Calculated properties

[LDA+SOC] CuUGe [P6̄m2, no. 187], (112̄0) surface plane, 4.1 Å thick film (remark: doubtful: it includes the strain energy of another functional's geometry): specific surface energy = 1.77 J/m^2
[PET-MAD-S 1.6 (machine-learned potential)] ordered ScSe₀.₈S₀.₂ [Immm, no. 71], (010) surface plane, 10.7 Å thick film: specific surface energy = 0.43 J/m^2